1. amorphous ternary oxide containing indium and zinc in a mole ratio of 1 to 5, O atom (bonded to 2 In and 2 Zn; 3.59 Å from the defect) at interstitial H (charge -1; as a hydroxyl; nearest metals Zn at 2.5 Å, Zn at 2.5 Å, Zn at 2.6 Å, Zn at 2.7 Å and In at 2.9 Å): DFT-r2SCAN (remark: not checked against measurements; a learned potential made the glass; it may ionize in a larger cell; metals trap two of the electrons, and in HSE06 such forms are almost never as stable as charge +1; includes a lasting rearrangement of the glass; without the cell's charged background, about 0.2 eV higher per unit of positive charge; with the core hole its sign may differ) initial-state O 1s binding-energy shift (relative to its element's mean in the defect-free film) 0.57 eV, initial-state O 1s binding-energy shift (relative to the same atom without the defect) -0.08 eV
2. amorphous phase of In-Ga-Zn-O with 3:1:2 cation stoichiometry, O atom (bonded to 1 In, 1 Ga and 2 Zn; 2.67 Å from the defect) at an O vacancy (charge +2; the missing O was bonded to 2 In, 1 Ga and 1 Zn; nearest metals In at 1.9 Å, Ga at 2.0 Å, In at 2.6 Å, In at 2.9 Å and Zn at 3.2 Å): DFT-r2SCAN (remark: not checked against measurements; a learned potential made the glass; includes a lasting rearrangement of the glass; without the cell's charged background, about 0.2 eV higher per unit of positive charge; with the core hole its sign may differ) initial-state O 1s binding-energy shift (relative to its element's mean in the defect-free film) 0.34 eV, initial-state O 1s binding-energy shift (relative to the same atom without the defect) 0.22 eV
3. amorphous phase of In-Ga-Zn-O with 3:1:1 cation stoichiometry, O atom (bonded to 4 In; to 3 In without the defect; 3.97 Å from the defect) at interstitial H (charge +1; as a hydroxyl; nearest metals Zn at 2.3 Å, In at 2.6 Å, In at 2.6 Å, In at 2.6 Å and In at 3.0 Å): DFT-r2SCAN (remark: not checked against measurements; a learned potential made the glass; the structure isn't a minimum in HSE06; includes a lasting rearrangement of the glass; without the cell's charged background, about 0.2 eV higher per unit of positive charge; with the core hole its sign may differ) initial-state O 1s binding-energy shift (relative to its element's mean in the defect-free film) 0.27 eV, initial-state O 1s binding-energy shift (relative to the same atom without the defect) 0.20 eV
4. amorphous ternary oxide containing indium and gallium in a mole ratio of 1 to 2, O atom (bonded to 1 In and 2 Ga; 3.84 Å from the defect) at an O vacancy holding one H (charge -1; as H on metal; the missing O was bonded to 1 In and 2 Ga; nearest metals Ga at 1.5 Å, In at 1.6 Å, Ga at 2.3 Å, Ga at 3.3 Å and In at 3.4 Å): DFT-r2SCAN (remark: not checked against measurements; a learned potential made the glass; metals trap two of the electrons, and in HSE06 such forms are almost never as stable as charge +1; without the cell's charged background, about 0.2 eV higher per unit of positive charge; with the core hole its sign may differ) initial-state O 1s binding-energy shift (relative to its element's mean in the defect-free film) 0.54 eV, initial-state O 1s binding-energy shift (relative to the same atom without the defect) -0.02 eV